DFT results

With hybrid DFT (HSE06), we obtain for CuNbMo2Se6 in Cmc21 a calculated band gap of 1.1 eV.
Calculations on Ca4SbBr5 in P2/m with hybrid DFT (HSE06) yield a calculated band gap of 2.1 eV.